First-principles data

Formula  Symmetry  Case  Functional  CBM depth below vacuum [eV]
MgBrAt  No. 12  nanosheet, 2-layer  r2SCAN+D4+SOC  2.51
SrSeO3  P21/m  (100) surface, 12.6 Å film  HSE12  0.69
BaSn2Te3  No. 15  (100) surface, 14.0 Å slab  TM  4.33
B4P2AsSb  No. 160  (11-20) surface, 8.4 Å slab  r2SCAN+D4  4.76